Simulation summary

Calculations on Nb substituting for W in ScWF6 (Fm-3m) (1 in 4) with r²SCAN (remark: doubtful: a missing or small moment may come from starting with too little spin, or none) yield a density of states within about 0.4 eV of the Fermi level of 0.932 states/eV per atom.
With HSEsol, we obtain for the Rh_{Ni}^× defect in Ga3NiRh2 (P4/mmm) (calculated in a cell of 24 atoms) a density of states within about 0.4 eV of the Fermi level of 0.291 states/eV per atom.
Calculations on a neutral Rh-on-Ti antisite in TiRhP (P31m) (27-atom cell) with r²SCAN yield a density of states within about 0.4 eV of the Fermi level of 0.606 states/eV per atom.
Calculations on the As_{Si} defect (6-fold site) in Nb10Si7 (P-31m) (1-in-14 replacement) with mBEEF yield a density of states within about 0.4 eV of the Fermi level of 0.480 states/eV per atom.
With PBEsol, we obtain for the Al_{Si} defect (site 4 of 7) in C7GeSi7Sn (P3m1) (1-in-21 replacement) a density of states within about 0.4 eV of the Fermi level of 0.124 states/eV per atom.
Calculations on NbNi4Si4Ta3 (Pm) with r²SCAN yield a density of states within about 0.4 eV of the Fermi level of 0.551 states/eV per atom, a shear modulus (Hill average) of 106.5 GPa, a Young's modulus (Hill average) of 277.4 GPa, an energy of mixing from NbNiSi and TaNiSi in the Pnma structure of -0.668 meV/atom, a Poisson's ratio (Hill average) of 0.302 and a longitudinal speed of sound in a polycrystal of 6.056 km/s.
Calculations on the Mg_{Si} defect in FeB-type SiTi (Pnma) (with 25% magnesium) with HSE06 yield a density of states within about 0.4 eV of the Fermi level of 0.491 states/eV per atom.
With PBEsol, we obtain for a neutral O interstitial in Co5Ge (Cmmm) (36-atom cell) a density of states within about 0.4 eV of the Fermi level of 1.146 states/eV per atom, a spin polarisation near the Fermi level of -36.64 %, a net spin moment of the cell of 36.17 μB and a largest spin moment on one atom of 1.508 μB.